We ran rev-vdW-DF2 on the band of the antisymmetric deformation of CH3 bonded to N (the higher in wavenumber of 2 such; 2 modes per cell) at the reacting site after the step O-H* + O-Hf(NEtMe)3* → (O)2Hf(NEtMe)2* + HNEtMe (earlier: Hf(NEtMe)4 binds at O-H and loses NEtMe as HNEtMe) on a-SiO2 with 4.1 surface OH sites per nm² (cell area 1.5 nm²) (remark: not checked against measurements; one small patch, and a learned potential made the glass; the product may have lower forms) and found that its infrared intensity (per cell, field normal to the surface) is 5.8 km/mol. When the band of the Si-H stretch of SiH bonded to three Si (2 modes per cell) at the reacting site after the step Cl* + H* → HCl(g) (at two bonded surface atoms (Ge-Cl and Ge-H)) on otherwise H-terminated Si(110) (cell area 1.3 nm²) is calculated with DFT-PBEsol (remark: not checked against measurements; the product may have lower forms; rough, from few k-points), the infrared intensity (per cell, summed over both in-plane directions) is 150 km/mol.